Calculated properties

crystal	space group	functional	remark	mixing energy relative to Cs₂InBr₅ and Rb₂InBr₅ in the P4/mmm structure [meV/atom]
CsRbInBr₅	No. 47	HSE06	doubtful: the cell and its end members may not have kept one structure	0.110